formula, symmetry, case, theory, remark, result
Co-Ag compound Co₃Ag, #187, -, r2SCAN+rVV10, -, density of states within about 0.4 eV of the Fermi level 0.788 states/eV per atom; spin polarisation near the Fermi level -68.64 %; largest spin moment on one atom 1.976 μB
Mg-Ni-Sn compound Mg₄Ni₅Sn₆, #8, "v_Mg⁰ (site 3 of 4), 45-atom host supercell", DFT-r2SCAN, -, density of states within about 0.4 eV of the Fermi level 0.474 states/eV per atom
C2 Hf5 N4 V1, #156, -, r2SCAN+D3(BJ)-ATM, -, density of states within about 0.4 eV of the Fermi level 0.324 states/eV per atom
RuCoNi2Si8, I4/mmm, -, DFT-PBEsol, doubtful: it relaxed to a cell whose proportions differ from the given one's by over 8%, density of states within about 0.4 eV of the Fermi level 0.307 states/eV per atom
Fe2 S1 Se1, #99, -, optB88-vdW, -, density of states within about 0.4 eV of the Fermi level 0.708 states/eV per atom
Sb5 Se8, #216, "Cl_Se (3-fold site), 1 in every 32 substituted", DFT-PBEsol, -, density of states within about 0.4 eV of the Fermi level 0.270 states/eV per atom
V-Fe compound V₆Fe₇, #166, -, SOGGA, doubtful, density of states within about 0.4 eV of the Fermi level 1.342 states/eV per atom; spin polarisation near the Fermi level -3.93 %; largest spin moment on one atom 1.375 μB
Pt-Au-Cu compound PtAu₂Cu₄, #139, "Ag_Pt, 1 in every 4 substituted", SOGGA, -, density of states within about 0.4 eV of the Fermi level 0.331 states/eV per atom
La-Ag-Cu-Al compound La₂Ag₃CuAl₄, #115, -, vdW-DF, -, density of states within about 0.4 eV of the Fermi level 0.660 states/eV per atom
A15 V3Ir, Pm-3n, "Zr substituting for V, 1 in 24", DFT-HSE06, -, density of states within about 0.4 eV of the Fermi level 0.414 states/eV per atom
1T-TaS₂, -, "Ru_Ta, 25% Ru-doped", rVV10, -, density of states within about 0.4 eV of the Fermi level 0.305 states/eV per atom
Ti-Au-In compound Ti₃Au₂In, #123, -, DFT-r2SCAN, -, density of states within about 0.4 eV of the Fermi level 0.735 states/eV per atom; spin polarisation near the Fermi level 17.74 %; largest spin moment on one atom 0.842 μB